Simulation summary

r2SCAN with HSE06 band edges gives a K interstitial defect in cubic CdS (No. 216) (with the pure elements as reservoirs) (remark: a lower state may be missing; not checked against measurements) a formation energy with Fermi level in mid gap of -0.20 eV and a most stable charge with Fermi level in mid gap of 1 e.